According to r²SCAN+rVV10, the band of the wag of SiH2 bonded to C and Ge (mixed with the rock of CH3 bonded to Si; one mode per cell) at the reacting site after the step SiH3CH3(g) → SiH2CH3* + H* (at neighbouring atoms of two dimers in one row (bare Si and bare Ge)) on clean 2×1-reconstructed Si(001) surface (simulation cell of 2.4 nm²) (remark: the product may have lower forms) has an ω_harm of 668 1/cm and a harmonic vibrational frequency upon H-to-D isotopic substitution of 492 1/cm.
According to RPBE at r²SCAN's lattice, the (V_O + C_Al) complex in sapphire (aluminium oxide) (charge +3, C1 symmetry, local vibrational mode: the 3rd highest of 3, mostly of atoms other than the defect's C) (remark: its lab check passed, but had no case like this) has a harmonic vibrational wavenumber of 1070 1/cm.
According to rev-vdW-DF2, the band of the symmetric N-C stretch of CH3 bonded to N (mixed with the rock of CH3 bonded to N; one mode per cell) at the reacting site after the step O-Hf(C5H5)(NMe2)2* → O-HfH(C5H5)(NMe2)* + MeN=CH2 (earlier: HfCp(NMe2)3 binds at O-H and loses NMe2 as HNMe2) on α-cristobalite SiO2(101) with 4.9 single silanols per nm² (1.6 nm² cell) (remark: such values missed their lab check in r2SCAN+rVV10; the product may have lower forms) has an ω_harm of 937 1/cm.
At the rev-vdW-DF2 level, the band of the symmetric C-H stretch of CH3 bonded to O (one mode per cell) at the reacting site after the step N-H* + Hf(MeCp)2Me(OMe) → N-Hf(MeCp)2(OMe)* + CH4 on β-phase Si3N4 (0001) surface with areal densities of 6.0 NH2/nm² and 6.0 NH/nm² (simulation cell of 1.5 nm²) (remark: such values missed their lab check in r2SCAN+rVV10; the product may have lower forms) shows an ω_harm of 2873 1/cm.
At the PBEsol at r²SCAN's lattice level, the (Sr_Hf + N_O) complex in monoclinic hafnium dioxide (charge +2, at a 3-fold site of O, C1 symmetry, local vibrational mode: the 2nd highest of 2) (remark: its lab check passed, but had no case like this) shows a harmonic mode frequency ω (96-site supercell, Brillouin zone sampled at one point) of 853 1/cm.
At the r2SCAN level, the (H_i + C_Si) complex in 4H-carborundum (4H polytype, charge 0, Cs symmetry, local vibrational mode: the 5th highest of 5, mostly of atoms other than the defect's H and C, in a phonon gap) (remark: its lab check passed, but had no case like this) shows a harmonic vibrational wavenumber of 674 1/cm, an ω_harm (defect H → D) of 662 1/cm, a harmonic wavenumber ν̃ with the defect's carbon-12 atom replaced by carbon-13 of 674 1/cm and a wavenumber ν̃ in the harmonic approximation (C-13 rather than C-12 at a site 1.10 Å away from the defect's H) of 662 1/cm.